Calculated properties

According to r2SCAN+rVV10 with HSE06 band edges, P4_2/mnm MgF2 (101) on top of C2/c CaAl4O7 (100) has a VBO (MgF2 relative to CaAl4O7) of -2.35 eV and a CBO (MgF2 relative to CaAl4O7) of 1.40 eV.
At the r2SCAN+rVV10 with HSE06 band edges level, Pnma GdScO3 (110) on top of P6_3mc ZnO (10-10) (remark: 4f levels left out) shows a VBO (GdScO3 relative to ZnO) of -1.02 eV and a CBO (GdScO3 relative to ZnO) of 2.74 eV.
According to r2SCAN+rVV10 with HSE06 band edges, Fm-3m BaF2(111) on Fd-3m Si(111), fit 3 has a VBO (BaF2 relative to Si) of -5.11 eV and a CBO (BaF2 relative to Si) of 2.60 eV.
According to r2SCAN+rVV10 with HSE06 band edges, I-42d MgGeAs2 (110) on top of Fd-3m Ge (110) has a VBO (MgGeAs2 relative to Ge) of -0.890 eV and a CBO (MgGeAs2 relative to Ge) of -0.0483 eV.
At the r2SCAN+rVV10 with HSE06 band edges level, P-3m1 MgI2 (0001) on top of Cmcm KCuO2 (010), lattice match 2 shows a VBO (MgI2 relative to KCuO2) of -2.17 eV and a CBO (MgI2 relative to KCuO2) of -0.977 eV.
According to r2SCAN+rVV10 with HSE06 band edges, F-43m InP(100) on P63/mmc AgAlO2(10-10), fit 2 has a VBO (InP relative to AgAlO2) of 1.50 eV and a CBO (InP relative to AgAlO2) of 0.00495 eV.
At the r2SCAN+rVV10 with HSE06 band edges level, F-43m GaSb (100) on top of P-3m1 ZrS2 (0001) shows a VBO (GaSb relative to ZrS2) of 1.60 eV and a CBO (GaSb relative to ZrS2) of 0.540 eV.
According to r2SCAN+rVV10 with HSE06 band edges, C2/c Nb2O5(100) on I4/mmm Ba2ZrO4(110) has a VBO (Nb2O5 relative to Ba2ZrO4) of -0.532 eV and a CBO (Nb2O5 relative to Ba2ZrO4) of -1.04 eV.
At the r2SCAN+rVV10 with HSE06 band edges level, I-42m Ag2BaGeS4 (100) on top of P6_3/mmc BaAgP (0001) shows a VBO (Ag2BaGeS4 relative to BaAgP) of -1.42 eV and a CBO (Ag2BaGeS4 relative to BaAgP) of -0.524 eV.
At the r2SCAN+rVV10 with HSE06 band edges level, Pnnm OsP2 (010) on top of R-3c Al2O3 (01-12) shows a VBO (OsP2 relative to Al2O3) of 2.90 eV and a CBO (OsP2 relative to Al2O3) of -3.92 eV.
At the r2SCAN+rVV10 with HSE06 band edges level, Fm-3m KI(110) on F-43m InP(110) shows a VBO (KI relative to InP) of -1.87 eV and a CBO (KI relative to InP) of 1.46 eV.
According to r2SCAN+rVV10 with HSE06 band edges, R-3m CdCN2 (01-12) on top of Fm-3m CaO (100) has a VBO (CdCN2 relative to CaO) of 0.446 eV and a CBO (CdCN2 relative to CaO) of -1.27 eV.
According to r2SCAN+rVV10 with HSE06 band edges, F-43m GaP (110) on top of F-43m ZnS (110) has a VBO (GaP relative to ZnS) of 1.13 eV and a CBO (GaP relative to ZnS) of -0.0648 eV. Experimentally, the interface of ZnS with GaP has a valence band offset of 0.83 eV (GaP's edge is the higher).
According to r2SCAN+rVV10 with HSE06 band edges, F-43m GaAs(110) on R-3m NaInSe2(10-14) has a VBO (GaAs relative to NaInSe2) of 1.61 eV and a CBO (GaAs relative to NaInSe2) of 1.13 eV.
At the r2SCAN+rVV10 with HSE06 band edges level, Pnma BaCu2Se2 (101) on top of R-3m Sb2Te3 (0001) shows a VBO (BaCu2Se2 relative to Sb2Te3) of -0.0177 eV and a CBO (BaCu2Se2 relative to Sb2Te3) of 1.46 eV.
At the r2SCAN+rVV10 with HSE06 band edges level, Pm-3m K3OI (100) on top of Fm-3m HfO2 (110) shows a VBO (K3OI relative to HfO2) of 0.179 eV and a CBO (K3OI relative to HfO2) of -2.90 eV.
At the r2SCAN+rVV10 with HSE06 band edges level, Pn-3m Cu2O (110) on top of I-42d CuAlTe2 (110) shows a VBO (Cu2O relative to CuAlTe2) of -0.280 eV and a CBO (Cu2O relative to CuAlTe2) of -0.438 eV.
At the r2SCAN+rVV10 with HSE06 band edges level, F-43m ZnTe(110) on P4/nmm AcOCl(001), fit 2 shows a VBO (ZnTe relative to AcOCl) of 2.70 eV and a CBO (ZnTe relative to AcOCl) of -0.962 eV.
At the r2SCAN+rVV10 with HSE06 band edges level, P4/nmm BaHCl (001) on top of P6_3/mmc MoSe2 (0001) shows a VBO (BaHCl relative to MoSe2) of -0.988 eV and a CBO (BaHCl relative to MoSe2) of 2.04 eV.
According to r2SCAN+rVV10 with HSE06 band edges, Fd-3m ZnGa2O4 (111) on top of R-3m Tl2O (0001) has a VBO (ZnGa2O4 relative to Tl2O) of -1.59 eV and a CBO (ZnGa2O4 relative to Tl2O) of 1.87 eV.
At the r2SCAN+rVV10 with HSE06 band edges level, R-3m MgB9N (0001) on top of Fd-3m Ge (100) shows a VBO (MgB9N relative to Ge) of -1.14 eV and a CBO (MgB9N relative to Ge) of 0.543 eV.
At the r2SCAN+rVV10 with HSE06 band edges level, Fm-3m MgO (100) on top of P6_3mc BeO (10-10) shows a VBO (MgO relative to BeO) of 0.480 eV and a CBO (MgO relative to BeO) of -2.42 eV.
According to r2SCAN+rVV10 with HSE06 band edges, P4_2/nmc HfO2 (100) on top of F-43m LiAlGe (110) has a VBO (HfO2 relative to LiAlGe) of -5.10 eV and a CBO (HfO2 relative to LiAlGe) of 0.875 eV.
According to r2SCAN+rVV10 with HSE06 band edges, R-3c AlF3 (10-14) on top of F-43m SiGe (110) has a VBO (AlF3 relative to SiGe) of -7.74 eV and a CBO (AlF3 relative to SiGe) of 2.00 eV.